DFT results

* trigonal PbGeClF3 [P3m1]: r2SCAN+rVV10 ρ_calc 5.52 g/cm³, cohesive energy 3.95 eV atom⁻¹
* GeBrCl [Pmm2]: HSE06 theoretical bandgap 0.78 eV